harmonic transition-state theory on rev-vdW-DF2 gives the formation of HCO* and OH* from HCOOH* on molybdenum (321) precovered with N(CH3)2 at an areal density of 3.6 × 10¹⁴ cm⁻² (1.11 nm² cell) (remark: this method missed its lab check on clean surfaces' barriers; any barrier to entering the layer is left out; only an estimate, as no saddle converged) a log10(sr) at 300 °C, with sr the reactive sticking coefficient without blocking by the layer of 0.0.
harmonic transition-state theory on rev-vdW-DF2 predicts that the dissociation step Ir(CH2CHCH2)(CO)3(ad) → Ir(CO)3(ad) + CH2CHCH2(ad) on Ir(211) precovered with 2.2 × 10¹⁴ CH2CHCH2/cm² (1.82 nm² cell) (remark: this method missed its lab check on clean surfaces' barriers; only an estimate, as no saddle converged; may be too fast, as any rise to the separated fragments isn't counted) has a log10(sr) at 300 °C, with sr the reactive sticking coefficient without blocking by the layer of 0.0.
harmonic transition-state theory on rev-vdW-DF2 gives the reaction Ru(hfac)2(CO)2* → Ru(hfac)(CO)2* + hfac* on Ru(0001) precovered with 3.8 NH per nm² (1.59 nm² cell, hfac: hexafluoroacetylacetonate) (remark: this method missed its lab check on clean surfaces' barriers; any barrier to entering the layer is left out; DFT didn't follow the whole path; may be too fast, as any rise to the separated fragments isn't counted) a log10(sr) at 300 °C, with sr the reactive sticking coefficient without blocking by the layer of 0.0.
harmonic transition-state theory on r²SCAN+rVV10//rev-vdW-DF2 predicts that the surface reaction Si3H8_ads → SiH3SiHSiH3_ads + H_ads on tetragonal MoSi2(110) terminated by both Mo and Si atoms (remark: the same calculation in rev-vdW-DF2 missed its lab check on barriers; it probably has a faster way to split) has a log10 of the reactive sticking coefficient at 300 °C of 0.0.